{"formula": "Hf₄AuGaN₂", "sg": "P-6m2", "case": "Ga-site Fe (FeGa), 1 in 4", "xc": "SevenNet-0 (machine-learned potential)", "substitutional energy [eV]": 2.1}
{"formula": "Ga₄NAs₃", "sg": "Amm2", "case": "Ga-site Si (SiGa) (next to 2 N), 1 in 16", "xc": "optPBE-vdW", "remark": "doubtful: it includes the strain energy of another functional's geometry", "substitutional energy [eV]": -0.3}
{"formula": "fluorite-type PtSn₂", "sg": "Fm-3m", "case": "Pt-site Al (AlPt), 1 in 8", "xc": "DFT (LDA)", "remark": "doubtful: it includes the strain energy of another functional's geometry", "substitutional energy [eV]": 1.9}
{"formula": "breathing pyrochlore CuInCr₄S₈", "case": "S-site As (AsS) (next to 3 Cr and 1 In), 1 in 16", "xc": "GAM", "remark": "doubtful: it includes the strain energy of another functional's geometry", "substitutional energy [eV]": 2.0}
{"formula": "Li2O", "sg": "Fm-3m", "case": "P substituting for O, 1 in 16", "xc": "DFT-PBEsol", "substitutional energy [eV]": 7.3}
{"formula": "CsKSb₃", "sg": "Fmmm", "case": "Rb dopant on a K site, 1 out of 6", "xc": "DFT-PBEsol", "substitutional energy [eV]": 0.0}
{"formula": "Ga₄BAs₅", "sg": "I-4", "case": "As-site Se (SeAs) (next to 4 Ga), 1 in 15", "xc": "AM05", "remark": "doubtful: it includes the strain energy of another functional's geometry", "substitutional energy [eV]": 0.6}
{"formula": "VFe₄AlSi₂", "sg": "R-3m", "case": "vanadium-site Zr (Zr_V), 1 in 4", "xc": "MS-PBEl", "remark": "doubtful: it includes the strain energy of another functional's geometry", "substitutional energy [eV]": 1.4}
{"formula": "Ru₅Rh₂Al₇", "sg": "P2/m", "case": "Ru-site Cu (CuRu) (site 2 of 3), 1 in 10", "xc": "DFT-HSE06", "substitutional energy [eV]": 0.2}
{"formula": "In₂Ga₄Te₅Se", "case": "Te-site Sb (SbTe) (site 3 of 5) in a sheet, 1 in 15", "xc": "DFT-PBEsol", "remark": "doubtful", "substitutional energy [eV]": 1.4}
{"formula": "ZrTiSe4", "sg": "P2/m", "case": "Ge substituting for Se (next to 2 Ti and 1 Zr), 1 in 16", "xc": "HSE06+D3(BJ)", "remark": "doubtful: it includes the strain energy of another functional's geometry", "substitutional energy [eV]": 3.4}
{"formula": "enargite-type Cu₃SbS₄", "case": "Sb-site Ru (RuSb), 1 in 4", "xc": "r2SCAN+SOC", "remark": "doubtful: it includes the strain energy of another functional's geometry", "substitutional energy [eV]": -0.1}
{"formula": "Ti₂In", "sg": "I4/mmm", "case": "In-site Zn (ZnIn), 1 in 9", "xc": "DFT-r2SCAN", "substitutional energy [eV]": 0.2}
{"formula": "GeSi8C", "sg": "R3m", "case": "Pb substituting for Si (site 1 of 8), 1 in 32", "xc": "PET-OMat-S (machine-learned potential)", "substitutional energy [eV]": 1.9}
{"formula": "TiNb₃", "sg": "Fm-3m", "case": "Ti-site Sc (ScTi), 1 in 8", "xc": "DFT-HSE06", "substitutional energy [eV]": 0.5}
{"formula": "Mo2Ir5Pt", "sg": "Amm2", "case": "Nb substituting for Mo (site 2 of 2), 1 in 8", "xc": "r2SCAN+SOC", "remark": "doubtful: it includes the strain energy of another functional's geometry", "substitutional energy [eV]": -1.4}
{"formula": "Sc₈CAs₃S₃", "sg": "R-3m", "case": "As-site Si (SiAs), 1 in 6", "xc": "vdW-DF2", "remark": "doubtful: it includes the strain energy of another functional's geometry", "substitutional energy [eV]": 1.3}
{"formula": "GaSBr", "sg": "Pmn2₁", "case": "Ga-site Pb (PbGa), 1 in 8", "xc": "MS0", "remark": "doubtful: it includes the strain energy of another functional's geometry", "substitutional energy [eV]": 1.8}
{"formula": "Co4NiCu", "sg": "P-6", "case": "Mn substituting for Cu, 1 in 6", "xc": "PET-OMat-S (machine-learned potential)", "substitutional energy [eV]": -0.2}
{"formula": "W2C", "sg": "P-31m", "case": "Br substituting for C (site 1 of 2), 1 in 9", "xc": "DFT-r2SCAN", "substitutional energy [eV]": 7.6}
{"formula": "PtAg3", "sg": "Pm-3m", "case": "Cd substituting for Ag, 1 in 24", "xc": "DFT-PBEsol", "substitutional energy [eV]": -0.8}
{"formula": "Pd₇Sn", "sg": "Fm-3m", "case": "Sn-site Pb (PbSn), 1 in 4", "xc": "DFT-PBEsol", "substitutional energy [eV]": 1.1}
{"formula": "NiWO₄", "sg": "P2/c", "case": "Ni-site Cu (CuNi), 1 in 4", "xc": "DFT-r2SCAN", "remark": "doubtful: it includes the strain energy of another functional's geometry", "substitutional energy [eV]": 1.5}
{"formula": "Al₆P₅Sb", "sg": "P3m1", "case": "P-site Si (SiP) (site 5 of 5), 1 in 15", "xc": "SevenNet-l3i5 (machine-learned potential)", "substitutional energy [eV]": 1.9}
{"formula": "chalcopyrite CuAlS₂", "sg": "I-42d", "case": "Cu-site Sb (SbCu), 1 in 10", "xc": "DFT-PBEsol", "substitutional energy [eV]": 3.1}
{"formula": "HfTiB₄", "sg": "I-4m2", "case": "Ti-site Nb (NbTi), 1 in 9", "xc": "MS-PBEl", "remark": "doubtful: it includes the strain energy of another functional's geometry", "substitutional energy [eV]": 0.5}
{"formula": "Pd4Ag5Sn3", "sg": "P3m1", "case": "Cd substituting for Ag (site 2 of 5), 1 in 20", "xc": "DFT-r2SCAN", "remark": "doubtful", "substitutional energy [eV]": -0.1}
{"formula": "CoIn6", "sg": "P4/mmm", "case": "Zn substituting for In (site 1 of 3), 1 in 24", "xc": "DFT-PBEsol", "substitutional energy [eV]": 0.2}
{"formula": "AgCd₂GaSe₄", "sg": "I-42m", "case": "Ga-site Al (AlGa), 1 in 5", "xc": "DFT (LDA)", "remark": "doubtful: it includes the strain energy of another functional's geometry", "substitutional energy [eV]": -0.8}
{"formula": "Ag₂Cu", "sg": "P3m1", "case": "Ag-site Zn (ZnAg) (site 3 of 6), 1 in 24", "xc": "DFT-r2SCAN", "substitutional energy [eV]": -0.1}
{"formula": "Cr3MnGa2", "sg": "P4mm", "case": "Sn substituting for Ga (next to 6 Cr, 4 Ga and 4 Mn), 1 in 8", "xc": "PET-MAD-S 1.6 (machine-learned potential)", "substitutional energy [eV]": 1.4}
{"formula": "Sn₃Ge₂Si", "sg": "Pmm2", "case": "Si-site Al (AlSi) (site 1 of 2), 1 in 4", "xc": "DFT-PBEsol", "substitutional energy [eV]": -0.1}